formula  space group  functional  result
Au2Ta  I4/mmm  r2SCAN, at 300 K with vibrations  r2SCAN volume at 300 K including vibrational effects 17.58 Å^3/atom
Mn2RhTi  P4mm  DFT-r2SCAN  ΔEf -0.42 eV per atom